Mn-Co-In-Sn compound Mn₂Co₄InSn (R3̄m, #166) | r²SCAN | largest site-resolved magnetic moment 3.39 μB | magnetization 1.18 T | absolute DOS spin polarization at EF 34 % | energy change from FM to the most stable non-FM ordering 6 meV per magnetic atom
barium rhenium oxide Ba₄Re₆O₁₉ (I23, #197), (100) facet | r²SCAN | work function Φ 3.25 eV
strontium bismuth oxide Sr₃Bi₄O₉ (Cc, #9) | HSE | calculated E_gap 3.63 eV
Bi4Sc2In6Ga4O21 (Cm), (110) surface | r²SCAN | surface energy γ 1.02 J m-2